DFT results

* O$_{4}$SnTi (space group Cmmm): HSE06 theoretical energy gap 3.47 eV
* CuGaNi$_{2}$ (space group I4/mmm): r2SCAN (remark: without LO-TO splitting) highest phonon wavenumber at q = 0 (without LO–TO splitting) 275 cm⁻¹